Computed values

Within LDA, B-doped anatase TiO2 (3 B substituting for Ti and 1 interstitial B per 12 formula units) (lowest-energy arrangement identified, zero stress, space group P1, ideal anatase setting with a ≤ b, monodomain, clamped (constant-strain) response at 0 K) (remark: the same calculation in r2SCAN+rVV10 missed its lab check) is found to have a dielectric constant along b between fields of ±1 MV/cm of 24.0, an electric-field-induced polarisation at 1 MV/cm along the stiffer of +b and −b of 2.02 μC/cm², a stored energy density at 1 MV/cm along the b axis for the stiffer field polarity of 1.00 J/cm³, a change in polarization on applying 1 MV/cm along the softer of the ±b directions of 2.06 μC/cm² and an energy-storage density W at E = 1 MV/cm (E ∥ b, softer polarity) of 1.02 J/cm³.